DFT results

Formula; Space group; Method; Theoretical E_g (direct) [eV]
Lu₃In₃Se₂S₄; P1, #1; PBE0; 2.042
Ag₂TeCl₆; R3̄, #148; rev-vdW-DF2; 2.353